Computed values

Q: What does DFT-r2SCAN give for Be1 Sb2 (I41/amd, no. 141)?
A: The ΔE_f is -0.01 eV/atom.

Q: What does DFT-r2SCAN give for Fe2 K1 Li1 O4 (Ama2, no. 40)?
A: The ΔE_f is -1.84 eV/atom.

Q: What does DFT-r2SCAN give for C1 S1 Sc2 (P63/mmc, no. 194)?
A: The ΔE_f is -1.54 eV/atom.

Q: What does r2SCAN+rVV10 give for Au3 Bi1 I6 (P-31m, no. 162)?
A: The ΔE_f is -0.19 eV/atom.

Task: estimate the PBE+U result for chromium(II) orthosilicate (Cr2SiO4) (P-1, no. 2).
Answer: ΔE_f -2.43 eV/atom

Q: What does r2SCAN+rVV10 give for FeScO3 (Pnma)?
A: The ΔE_f is -2.79 eV/atom.

Q: What does DFT-PBE give for Cs2NaBi (Cmcm)?
A: The ΔE_f is -0.38 eV/atom.

Q: What does vdW-DF3-opt2 give for Na2CuAlP2 (Ibam)?
A: The ΔE_f is -0.49 eV/atom.

Task: estimate the r2SCAN+U result for Ca2Mn3O8 (C2/m).
Answer: ΔE_f -2.43 eV/atom

Q: What does optB86b-vdW give for F6 Lu1 Tl1 (Amm2, no. 38)?
A: The ΔE_f is -3.00 eV/atom.

Q: What does DFT-r2SCAN give for Ba1 Ni3 P3 (Pm-3n, no. 223)?
A: The ΔE_f is -0.72 eV/atom.

Task: estimate the DFT-PBE result for ilmenite-type sodium manganese trichloride.
Answer: ΔE_f -1.40 eV/atom
Experiment gives NaMnCl3 (R-3) a formation enthalpy of -214.5 kcal/mol (298 K, solution calorimetry).